Simulation summary

## amorphous gallium zinc oxide with an atomic Ga:Zn ratio of 1:1, Zn atom (bonded to 4 O; 3.28 Å from the defect) at an O vacancy holding one H (charge +1; as H on metal; the missing O was bonded to 1 Ga and 3 Zn; nearest metals Ga at 1.9 Å, Zn at 2.1 Å, Zn at 2.7 Å, Ga at 2.8 Å and Zn at 3.1 Å)
r²SCAN results
remark: such values missed their lab check; a learned potential made the glass
zinc-67 quadrupolar coupling C_Q: -16.1 MHz
electric-field-gradient (EFG) asymmetry η: 0.53

## hydroxylated bixbyite In2O3(111) with 3.4 bridging OH nm⁻², reaction O-H* + SiH2Cl2 → O-SiH2Cl* + HCl (first ligand exchange), in-plane supercell area of 1.78 nm²
r2SCAN+rVV10 results
remark: the saddle covers only part of the step
change in outward dipole moment per cell from the initial surface to the transition state: -1.02 e Å

## interstitial H in the GeO2/Ge(001) interface region, d = 0.3 Å from interface 1 into a-GeO2, bonding: 1 O (q = +1), 1 Ge (q = -1)
TASK results
remark: one site in one model; shallow levels aren't counted; includes a wider rearrangement of the stack
equilibrium charge state at E_F = E_VBM of Ge: 1 e
q at E_F = E_CBM of Ge: -1 e

## interstitial In near the a-HfO2/a-In3GaZn2O8 interface, d = 0.5 Å into a-HfO2 (interface 1), coordination 5 O for charge +3 and 5 O + 1 Zn for charge +1
HSE results
remark: one site in one model; a metastable level; includes a wider rearrangement of the stack; the defect moves or rebonds away from this site; not converged with the cell's size; this method missed its lab check; includes rebonding
ε_vert(+2→+1) − E_VBM(a-In3GaZn2O8): 2.44 eV
reorganization energy in the final charge state, q = +2 → +1: 0.99 eV
ε_vert(+1→+2) − E_VBM(a-In3GaZn2O8): 0.42 eV
reorganization energy in the final charge state, q = +1 → +2: 1.02 eV
configuration coordinate displacement ΔQ for the +2/+1 transition: 8.3 amu^½ Å

## the reactant complex of the gas-phase protolysis Ga(CH3)3 + CH3C(O)OH → Ga(CH3C(O)O)(CH3)2 + CH4, singlet
ωB97X-D3(BJ) results
H–C distance (bond formed in the reaction): 2.05 angstrom
H-C MBO (bond formed on reaction): 0.10

## Si0.5Ge0.5(100)-(2×1), with one H on each dimer atom, etch step (*Ge)(*Si)(*SiH)Ge(OH) + H2O(g) → (*Ge)(*Si)Ge(OH)2 + *SiH2 (H2O breaking the Ge-Si dimer bond), at the Ge that starts bonded to O at 1.81, Si at 2.40, Si at 2.48 and Ge at 2.45 Å, whose 2.48 Å bond breaks, 1.22 nm² cell
r2SCAN+rVV10 results
remark: not checked against measurements; one random arrangement of the alloy
energy change on adsorption of the intact reactant (negative if bound): -0.50 eV
reaction energy ΔE_r (product relative to isolated reactants): -0.40 eV

## amorphous In-Ga-Zn oxide (In:Ga:Zn = 4:1:1), O atom (bonded to 2 In and 1 Ga; 3.52 Å from the defect) at interstitial H (charge +1; as a hydroxyl; nearest metals Zn at 2.3 Å, Ga at 2.5 Å, In at 2.6 Å, In at 3.4 Å and In at 3.4 Å)
r²SCAN results
remark: such values missed their lab check; a learned potential made the glass; includes a lasting rearrangement of the glass
C_Q(¹⁷O): 4.62 MHz
electric-field-gradient (EFG) asymmetry η: 0.61

## gas-phase dissociative electron attachment e⁻ + Si(OMe)3(Me-amd) → Si(OMe)2(Me-amd)⁻ (rearranged) + OCH3, Me-amd: N,N'-dimethylacetamidinato
r2SCAN-D4//ωB97X-D3(BJ) results
remark: not checked against measurements
minimum energy thermochemically required for the reaction at 0 K: 3.72 eV